DFT results

Crystal, System, Method, Remark, "Incorporation energy at the lowest-energy site (relative to the isolated gas species, negative if bound, median of 5 supercells) [eV]"
"amorphous SiO2 of ordinary density, built by bond switching", one H2 molecule, r²SCAN on r²SCAN+rVV10 geometries, not checked against measurements; the glass is a bond-switching model, -0.04